DFT results

With PBEsol, we obtain for the band of the O-C stretch of CH2 bonded to C and O (mixed with the skeletal bend at CH2 bonded to C and O; rock of CH2 bonded to C and O; the lower in wavenumber of 2 such; one mode per cell) at the reacting site after the step O-HfCl3* + glycol → O-HfCl2(OCH2CH2OH)* + HCl (earlier: HfCl4 binds at O-H and loses Cl as HCl) on α-cristobalite SiO2(101) with 4.9 single silanols per nm² (1.6 nm² cell) (remark: not checked against measurements; another conformer than in r2SCAN+rVV10; the product may have lower forms; rough, from few k-points) a total in-plane IR intensity per cell (both components added) of 35 km/mol.